Relaxed structures from a DFT study of the reaction InCH3(g) → InCH3* (adsorption of a growth species) on H-covered AlN(0001)

They can include metastable forms and reference structures, such as a clean host or a free molecule. Learned potentials proposed many of the starting structures, and made any amorphous part.

A slab (Al48B3CF9H21InN48), relaxed in r2SCAN+rVV10 with the first 45 atoms held:
131
Lattice="10.7519 0 0 -5.3759 9.3114 0 0 0 27.5" pbc="T T F"
F 3.006 1.156 6
F 8.248 2.026 6
F -0.502 3.026 6
F -2.37 4.259 6
F 2.872 5.129 6
F 4.874 6.13 6
F 3.006 7.363 6
F -2.504 8.233 6
F -0.502 9.234 6
B 3.584 0 6.457
B -1.792 3.104 6.457
B 3.584 6.208 6.457
H 8.96 0 6.987
H 0.896 1.552 6.987
H 6.272 1.552 6.987
H 3.584 3.104 6.987
H 0.896 4.656 6.987
H 6.272 4.656 6.987
H -1.792 6.208 6.987
H -4.48 7.76 6.987
H 0.896 7.76 6.987
N 3.584 0 7.997
N 8.96 0 7.997
N 0.896 1.552 7.997
N 6.272 1.552 7.997
N -1.792 3.104 7.997
N 3.584 3.104 7.997
N 0.896 4.656 7.997
N 6.272 4.656 7.997
N -1.792 6.208 7.997
N 3.584 6.208 7.997
N -4.48 7.76 7.997
N 0.896 7.76 7.997
Al 1.792 0 8.585
Al 7.168 0 8.585
Al -0.896 1.552 8.585
Al 4.48 1.552 8.585
Al 1.792 3.104 8.585
Al 7.168 3.104 8.585
Al -0.896 4.656 8.585
Al 4.48 4.656 8.585
Al -3.584 6.208 8.585
Al 1.792 6.208 8.585
Al -0.896 7.76 8.585
Al 4.48 7.76 8.585
N 7.169 0.001 10.461
N 9.857 1.548 10.478
N 4.483 1.554 10.476
N 1.792 3.103 10.459
N 7.165 3.102 10.476
N 4.485 4.649 10.465
N -0.896 4.659 10.475
N -3.583 6.209 10.461
N 1.783 6.208 10.465
N -0.895 7.757 10.476
N 4.485 7.768 10.464
N -3.588 9.31 10.477
Al 3.584 0 11.093
Al 0.896 1.551 11.088
Al 6.273 1.551 11.092
Al -1.792 3.104 11.093
Al 3.586 3.106 11.087
Al 0.897 4.658 11.086
Al 6.273 4.657 11.089
Al -1.794 6.208 11.092
Al 3.586 6.211 11.069
Al 0.897 7.761 11.089
Al 6.266 7.757 11.097
Al 3.585 9.306 11.097
N 3.587 6.212 12.946
N 3.583 0.001 13.013
N 0.897 1.553 12.962
N 6.272 1.551 12.97
N -1.791 3.104 13.013
N 3.581 3.107 12.958
N 0.9 4.655 12.958
N 6.276 4.662 12.959
N -1.793 6.208 12.97
N 0.899 7.766 12.959
N 6.265 7.752 12.973
N 3.581 9.302 12.973
Al 9.869 1.518 13.577
Al 4.491 1.583 13.577
Al 1.793 3.106 13.593
Al 7.135 3.109 13.579
Al -0.874 4.682 13.577
Al 4.481 4.666 13.571
Al 1.801 6.213 13.57
Al 7.165 6.208 13.617
Al -0.875 7.734 13.579
Al 4.473 7.748 13.616
Al -3.62 9.306 13.577
Al 1.794 9.309 13.617
N 4.492 4.65 15.423
N 1.781 6.215 15.422
N 1.774 0.002 15.471
N 7.163 0.002 15.478
N -0.885 1.538 15.471
N 4.475 1.57 15.486
N 1.794 3.108 15.457
N 7.159 3.102 15.479
N -0.878 4.661 15.486
N -3.579 6.204 15.478
N 4.473 7.748 15.493
N -0.893 7.751 15.479
Al 8.963 3.096 15.731
Al -1.8 9.31 15.732
Al 3.577 3.143 16.097
Al 0.933 4.669 16.095
Al 6.256 4.673 16.144
Al 3.572 6.187 16.082
Al 0.919 7.754 16.144
Al 6.282 1.533 16.178
Al 0.907 1.571 16.161
Al -1.813 6.207 16.178
Al 6.263 7.739 16.173
Al 3.571 9.294 16.173
H 0.935 1.619 17.747
H 3.525 3.275 17.729
H 6.171 4.639 17.736
H 1.072 4.69 17.728
H 0.933 7.661 17.736
H 8.955 0.05 17.757
H 6.225 1.553 17.761
H -1.767 6.169 17.761
H -4.434 7.779 17.757
In 3.071 5.335 18.546
C 2.749 4.811 20.595
H 2.326 3.81 20.656
H 2.058 5.525 21.044
H 3.696 4.841 21.133

A slab (Al48B3CF9H21InN48), relaxed in r2SCAN+rVV10 with the first 45 atoms held:
131
Lattice="10.7519 0 0 -5.3759 9.3114 0 0 0 27.5" pbc="T T F"
F 3.006 1.156 6
F 8.248 2.026 6
F -0.502 3.026 6
F -2.37 4.259 6
F 2.872 5.129 6
F 4.874 6.13 6
F 3.006 7.363 6
F -2.504 8.233 6
F -0.502 9.234 6
B 3.584 0 6.457
B -1.792 3.104 6.457
B 3.584 6.208 6.457
H 8.96 0 6.987
H 0.896 1.552 6.987
H 6.272 1.552 6.987
H 3.584 3.104 6.987
H 0.896 4.656 6.987
H 6.272 4.656 6.987
H -1.792 6.208 6.987
H -4.48 7.76 6.987
H 0.896 7.76 6.987
N 3.584 0 7.997
N 8.96 0 7.997
N 0.896 1.552 7.997
N 6.272 1.552 7.997
N -1.792 3.104 7.997
N 3.584 3.104 7.997
N 0.896 4.656 7.997
N 6.272 4.656 7.997
N -1.792 6.208 7.997
N 3.584 6.208 7.997
N -4.48 7.76 7.997
N 0.896 7.76 7.997
Al 1.792 0 8.585
Al 7.168 0 8.585
Al -0.896 1.552 8.585
Al 4.48 1.552 8.585
Al 1.792 3.104 8.585
Al 7.168 3.104 8.585
Al -0.896 4.656 8.585
Al 4.48 4.656 8.585
Al -3.584 6.208 8.585
Al 1.792 6.208 8.585
Al -0.896 7.76 8.585
Al 4.48 7.76 8.585
N 1.788 0 10.477
N -0.89 1.544 10.464
N 4.479 1.555 10.475
N 1.792 3.104 10.462
N 7.161 3.103 10.467
N -0.89 4.664 10.464
N 4.48 4.652 10.475
N -3.583 6.209 10.459
N 1.788 6.207 10.477
N -0.894 7.757 10.477
N 4.482 7.763 10.477
N 1.794 9.31 10.459
Al 3.583 0 11.093
Al 8.962 0.005 11.093
Al 0.893 1.554 11.095
Al 6.272 1.55 11.084
Al -1.786 3.104 11.068
Al 3.582 3.104 11.092
Al 0.893 4.654 11.095
Al 6.272 4.657 11.084
Al -1.79 6.203 11.092
Al 3.583 6.208 11.093
Al -4.479 7.759 11.09
Al 0.897 7.76 11.09
N -1.784 3.104 12.945
N 3.583 0 13.011
N 8.958 0.009 12.966
N 6.274 1.545 12.953
N 0.893 1.558 12.969
N 3.583 3.104 12.97
N 0.893 4.65 12.969
N 6.274 4.663 12.953
N -1.794 6.199 12.966
N 3.583 6.208 13.012
N -4.478 7.757 12.965
N 0.898 7.762 12.965
Al 7.178 3.104 13.546
Al 1.757 0.004 13.579
Al 7.171 0.002 13.605
Al -0.899 1.562 13.603
Al 4.5 1.576 13.574
Al 1.789 3.104 13.619
Al -0.899 4.646 13.604
Al 4.5 4.632 13.575
Al -3.581 6.206 13.605
Al 1.757 6.203 13.579
Al -0.884 7.726 13.575
Al 4.492 7.793 13.576
N 7.156 3.104 15.39
N 7.166 0.007 15.469
N -0.893 1.556 15.472
N 4.491 1.557 15.484
N 1.801 3.104 15.477
N -0.894 4.652 15.473
N 4.49 4.651 15.485
N 1.778 6.215 15.475
N 7.166 6.201 15.47
N -0.892 7.743 15.47
N 4.484 7.776 15.471
N -3.597 9.304 15.476
Al 3.581 6.216 15.731
Al -1.795 9.303 15.731
Al 6.306 1.569 16.083
Al 8.947 3.104 16.079
Al 6.306 4.639 16.086
Al 8.952 0.025 16.159
Al 0.889 1.569 16.166
Al 3.562 3.104 16.18
Al 0.889 4.638 16.166
Al -1.8 6.184 16.16
Al 6.278 7.737 16.169
Al 0.902 7.782 16.168
H 6.403 1.726 17.713
H 6.404 4.478 17.714
H 8.928 0.013 17.751
H 0.913 1.533 17.751
H 3.639 3.104 17.762
H 0.914 4.674 17.751
H -1.822 6.201 17.751
H 6.243 7.697 17.752
H 0.87 7.822 17.752
In 7.976 3.087 18.55
C 7.296 3.066 20.579
H 6.213 3.173 20.602
H 7.578 2.122 21.043
H 7.756 3.888 21.127

A slab (Al48B3CF9H21InN48), relaxed in r2SCAN+rVV10 with the first 45 atoms held:
131
Lattice="10.7519 0 0 -5.3759 9.3114 0 0 0 27.5" pbc="T T F"
F 3.006 1.156 6
F 8.248 2.026 6
F -0.502 3.026 6
F -2.37 4.259 6
F 2.872 5.129 6
F 4.874 6.13 6
F 3.006 7.363 6
F -2.504 8.233 6
F -0.502 9.234 6
B 3.584 0 6.457
B -1.792 3.104 6.457
B 3.584 6.208 6.457
H 8.96 0 6.987
H 0.896 1.552 6.987
H 6.272 1.552 6.987
H 3.584 3.104 6.987
H 0.896 4.656 6.987
H 6.272 4.656 6.987
H -1.792 6.208 6.987
H -4.48 7.76 6.987
H 0.896 7.76 6.987
N 3.584 0 7.997
N 8.96 0 7.997
N 0.896 1.552 7.997
N 6.272 1.552 7.997
N -1.792 3.104 7.997
N 3.584 3.104 7.997
N 0.896 4.656 7.997
N 6.272 4.656 7.997
N -1.792 6.208 7.997
N 3.584 6.208 7.997
N -4.48 7.76 7.997
N 0.896 7.76 7.997
Al 1.792 0 8.585
Al 7.168 0 8.585
Al -0.896 1.552 8.585
Al 4.48 1.552 8.585
Al 1.792 3.104 8.585
Al 7.168 3.104 8.585
Al -0.896 4.656 8.585
Al 4.48 4.656 8.585
Al -3.584 6.208 8.585
Al 1.792 6.208 8.585
Al -0.896 7.76 8.585
Al 4.48 7.76 8.585
N 7.168 0 10.459
N -0.891 1.545 10.466
N 4.48 1.556 10.476
N 1.792 3.106 10.46
N 7.16 3.105 10.466
N -0.891 4.664 10.464
N 4.481 4.653 10.476
N -3.582 6.209 10.46
N 1.788 6.206 10.477
N -0.895 7.755 10.477
N 4.482 7.762 10.476
N -3.587 9.31 10.476
Al 3.584 -0.001 11.093
Al 8.961 0.002 11.087
Al 0.897 1.553 11.089
Al 6.273 1.554 11.086
Al -1.79 3.107 11.069
Al 3.582 3.104 11.092
Al 0.89 4.654 11.097
Al 6.273 4.657 11.088
Al -1.791 6.202 11.097
Al 3.584 6.207 11.093
Al -4.479 7.758 11.092
Al 0.896 7.759 11.087
N -1.789 3.108 12.946
N 3.584 0 13.011
N 8.957 0.004 12.958
N 0.9 1.558 12.959
N 6.276 1.551 12.958
N 3.583 3.104 12.969
N 0.888 4.648 12.973
N 6.275 4.662 12.958
N -1.795 6.198 12.972
N 3.583 6.208 13.012
N 0.897 7.761 12.961
N 6.272 7.758 12.97
Al 1.759 0.005 13.579
Al 7.169 0.002 13.592
Al -0.895 1.562 13.571
Al 4.501 1.577 13.575
Al 1.789 3.104 13.617
Al 7.177 3.11 13.569
Al -0.903 4.644 13.617
Al 4.501 4.63 13.579
Al -3.583 6.205 13.617
Al 1.756 6.202 13.576
Al -0.883 7.726 13.576
Al 4.491 7.791 13.576
N -0.884 1.547 15.424
N 7.157 3.111 15.421
N 7.17 0.004 15.456
N 4.497 1.557 15.485
N 1.797 3.1 15.478
N -0.903 4.644 15.494
N 4.483 4.647 15.479
N 1.774 6.21 15.471
N 7.162 6.209 15.477
N -0.884 7.745 15.469
N 4.475 7.777 15.486
N -3.593 9.308 15.478
Al 3.576 6.207 15.734
Al -1.789 9.303 15.733
Al 8.953 0.04 16.097
Al 0.88 1.568 16.144
Al 6.309 1.566 16.092
Al 8.948 3.083 16.083
Al 6.295 4.649 16.142
Al 3.563 3.103 16.177
Al 0.888 4.636 16.173
Al -1.805 6.19 16.172
Al 6.282 7.74 16.177
Al 0.907 7.779 16.16
H 8.897 0.173 17.729
H 0.8 1.534 17.736
H 6.444 1.588 17.726
H 6.314 4.553 17.735
H 0.935 7.827 17.746
H 3.611 3.064 17.76
H 0.942 4.674 17.756
H -1.799 6.261 17.755
H 6.225 7.757 17.76
In 8.42 2.236 18.546
C 8.067 1.708 20.589
H 7.845 0.644 20.654
H 7.217 2.277 20.964
H 8.946 1.936 21.189
